{"compound": "Cu3Pt5Li", "space_group": "P-3m1, #164", "method": "DFT (PBEsol)", "formation energy [eV/atom]": -0.23}
{"compound": "CoCa3O4", "space_group": "I-43m, #217", "method": "DFT (r2SCAN)", "formation energy [eV/atom]": -2.63}
{"compound": "Sc4AuZn8Ag3O16", "space_group": "P-3m1, #164", "method": "DFT (r2SCAN)", "formation energy [eV/atom]": -2.06}
{"compound": "KSrVO4", "space_group": "Pnma", "method": "DFT (r2SCAN)", "formation energy [eV/atom]": -2.88}
{"compound": "Na4GaVN4", "space_group": "I222", "method": "DFT (r2SCAN)", "formation energy [eV/atom]": -0.54}
{"compound": "Gd2Ge2O7", "space_group": "Fd-3m", "method": "DFT (r2SCAN)", "formation energy [eV/atom]": -2.77}
{"compound": "Y2Cu2O3HSeS", "space_group": "R3m, #160", "method": "r2SCAN+D4", "formation energy [eV/atom]": -2.10}
{"compound": "PbBi2(TeO6)(SeO4)2", "space_group": "P-31c", "method": "r2SCAN+rVV10", "formation energy [eV/atom]": -0.96}
{"compound": "half-Heusler MgPtSb", "space_group": "F-43m", "method": "DFT (r2SCAN)", "formation energy [eV/atom]": -0.79}
{"compound": "Bi2SeCl", "space_group": "R-3m", "method": "r2SCAN+rVV10", "formation energy [eV/atom]": -0.58}
{"compound": "SnZr2", "space_group": "P6_3/mmc, #194", "method": "DFT (r2SCAN)", "formation energy [eV/atom]": -0.53}
{"compound": "Ge2S3F", "space_group": "R3, #146", "method": "r2SCAN+rVV10", "formation energy [eV/atom]": -0.66}
{"compound": "Sn3Ga5In7Zr5", "space_group": "Cccm, #66", "method": "DFT (r2SCAN)", "formation energy [eV/atom]": -0.38}
{"compound": "NaPt2Cu3", "space_group": "P6/mmm", "method": "DFT (r2SCAN)", "formation energy [eV/atom]": -0.11}
{"compound": "Ga3Fe10Sb4", "space_group": "P6_3/m, #176", "method": "DFT (r2SCAN)", "formation energy [eV/atom]": 0.02}
{"compound": "Ti9Si2C6", "space_group": "P-31m", "method": "DFT (r2SCAN)", "formation energy [eV/atom]": -0.86}